[r²SCAN] amorphous Ga-Zn mixed oxide with a molar Ga-to-Zn ratio of 1:2, Zn atom (bonded to 4 O; 3.91 Å from the defect) at interstitial H (charge -1; as a hydroxyl; nearest metals Ga at 2.3 Å, Ga at 2.5 Å, Ga at 2.5 Å, Zn at 3.0 Å and Zn at 3.5 Å) (remark: such values missed their lab check; a learned potential made the glass; metals trap two of the electrons, and in HSE06 such forms are almost never as stable as charge +1): C_Q(⁶⁷Zn) = -12.9 MHz, EFG asymmetry parameter η = 0.52
[r²SCAN] amorphous Ga-Zn mixed oxide with a molar Ga-to-Zn ratio of 1:5, Zn atom (bonded to 4 O; 2.95 Å from the defect) at interstitial H (charge -1; as H on metal; nearest metals Zn at 1.7 Å, Zn at 1.8 Å, Zn at 2.9 Å, Zn at 3.0 Å and Ga at 3.1 Å) (remark: such values missed their lab check; a learned potential made the glass; usually not the lowest form at this charge): C_Q(⁶⁷Zn) = -21.4 MHz, EFG asymmetry parameter η = 0.62
[r²SCAN] amorphous Ga-Zn mixed oxide with a molar Ga-to-Zn ratio of 1:1, Zn atom (bonded to 4 O; 2.69 Å from the defect) at interstitial H (charge +1; as a hydroxyl; nearest metals Ga at 2.4 Å, Zn at 2.7 Å, Ga at 2.8 Å, Zn at 2.8 Å and Ga at 3.4 Å) (remark: such values missed their lab check; a learned potential made the glass; the sign means little, as η is near 1): C_Q(⁶⁷Zn) = -25.9 MHz, EFG asymmetry parameter η = 0.98
[HSE06 on r2SCAN geometries] amorphous InGaZnO_x (In/Ga/Zn molar ratio 1/3/6), Zn atom (neighbours O at 1.98, 2.00 and 2.05 Å; H at 1.62 Å; nearest metal Zn at 3.00 Å; 1.62 Å from the defect) at an O vacancy with one H 2.9 Å away (charge -1; as H on metal; the missing O was bonded to 1 Ga and 2 Zn; the metals nearest to the vacant site are Ga at 1.5 Å, Zn at 1.7 Å, Zn at 1.8 Å, Zn at 2.7 Å and Ga at 3.3 Å) (remark: such values missed their lab check; a learned potential made the glass; metals trap two of the electrons, and in HSE06 such forms are almost never as stable as charge +1): C_Q(⁶⁷Zn) = 18.3 MHz, EFG asymmetry parameter η = 0.44